formula & symmetry & system & method & remark & result \\
\hline
amorphous In-Ga mixed oxide with a molar In-to-Ga ratio of 1:2 & - & Ga atom (bonded to 6 O; to 5 O without the defect; 2.54 Å from the defect) at interstitial H (charge -1; as a hydroxyl; nearest metals In at 2.5 Å, In at 2.5 Å, Ga at 2.5 Å, Ga at 2.6 Å and In at 2.6 Å) & r2SCAN meta-GGA & not checked against measurements; a learned potential made the glass; metals trap two of the electrons, and in HSE06 such forms are almost never as stable as charge +1; without the cell's charged background, about 0.2 eV higher per unit of positive charge; with the core hole its sign may differ & initial-state Ga 1s binding-energy shift (relative to its element's mean in the defect-free film) -0.30 eV; initial-state Ga 1s binding-energy shift (relative to the same atom without the defect) -0.21 eV \\
RhSi & Pnma & Al on Si's site & optB86b-vdW on r2SCAN geometries & not checked against measurements & solution energy (against bulk Al and bulk Si) 0.13 eV \\
gaseous TaBr5 & - & name: tantalum pentabromide & binary-encounter-Bethe (BEB) theory on G0W0 levels//ωB97X-D3(BJ) & not checked against measurements & total electron-impact ionization cross section at 12 eV 1.34 Å²; total electron-impact ionization cross section at 15 eV 5.83 Å²; total electron-impact ionization cross section at 20 eV 12.7 Å²; total electron-impact ionization cross section at 30 eV 20.6 Å²; total electron-impact ionization cross section at 50 eV 25.6 Å²; total electron-impact ionization cross section at 70 eV 25.8 Å² \\
amorphous InGaZnO_x (In/Ga/Zn molar ratio 10/1/1) & - & O atom (bonded to 3 In; 3.56 Å from the defect) at interstitial H (charge -1; as H on metal; nearest metals Zn at 1.9 Å, Ga at 2.0 Å, In at 2.1 Å, In at 3.1 Å and In at 3.1 Å) & LAK on r2SCAN geometries & such values missed their lab check; a learned potential made the glass; usually not the lowest form at this charge & quadrupole coupling C_Q of ¹⁷O 4.94 MHz \\
adsorbed Si₃H₈ on Si-terminated Mo₃Si(110) carrying 5.9 pre-adsorbed I per nm² & - & 1.35 nm² of surface per periodic cell & r2SCAN+rVV10//rev-vdW-DF2 & the same calculation in rev-vdW-DF2 missed its lab check on clean surfaces; it may split as it lands; it binds differently on the clean surface & change in adsorption energy from the clean surface (positive if weaker) 1.87 eV \\
zircon-type hafnium(IV) silicate & - & potassium substitutional on silicon (K_Si) & r2SCAN meta-GGA & - & Bader charge of the K atom (defect charge +3) 0.81 e; Bader charge of the K atom (defect charge +2) 0.79 e; Bader charge of the K atom (defect charge +1) 0.79 e; Bader charge of the K atom (defect charge 0) 0.78 e; Bader charge of the K atom (defect charge -1) 0.80 e; Bader charge of the K atom (defect charge -3) 0.77 e \\
tetragonal Ti₂CN & I4₁/amd & calcium substitutional on titanium (Ca_Ti), alloy with an ordered atomic arrangement & r2SCAN meta-GGA & - & Bader charge of Ca 1.27 e; magnetic moment of Ca 0 μB; relaxation volume 7.8 Å³; shortest Ca-N distance 2.23 Å; shortest Ca-C distance 2.26 Å \\
hexagonal lanthanum sesquioxide & - & oxygen–germanium defect pair (Oᵢ–Ge_La), charge 0, spin 1/2, about C1 symmetry, nucleus: La with 7 O at 2.36 to 2.72 Å, 2.49 Å from the atom with the most spin & HSE06 hybrid DFT & this charge is never the stable one & net spin on the atom (in its Voronoi cell) 0.017 electrons; net s spin on the atom (in its PAW sphere) 0.002 electrons; net p spin on the atom (in its PAW sphere) 0.011 electrons; net d spin on the atom (in its PAW sphere) 0.002 electrons; net f spin on the atom (in its PAW sphere) 0.002 electrons \\